DFT results

compound, symmetry, case, method, energy relative to the unstrained cell [meV/atom], "mean in-plane stress, positive in tension [GPa]"
orthorhombic CsKPdCl4, "Pmmm, orthorhombic", "biaxial ε∥ = +3%, (001) plane", PET-MAD-S 1.6 (machine-learned potential), 4.777, 0.725